DFT results

amorphous SiO2 with 4.1 OH groups/nm², V atom (in C3H7O2V; bonded to 2 O, and to 2 O of the surface) of the adsorbed product of the step O-H* + O-VO(OiPr)2* → (O)2VO(OiPr)* + iPrOH (earlier: VO(OiPr)3 binds at O-H and loses OiPr as iPrOH), adsorbed at an areal density of 0.69/nm²
functional: PBEsol ΔSCF on r2SCAN+rVV10 geometries
remark: its lab check passed, but had no case like this; one small patch, and a learned potential made the glass; the surface is metastable, as it has a lower form; its calibration, in a metal, may not carry over; the product may have lower forms; less sure, as electrons probably drifted into a level that the hole pulls down; less sure for a transition metal in a compound
E_B(V 2p3/2) (adsorbate-free surface E_vac = 0, calibrated to one experimental line): 523.01 eV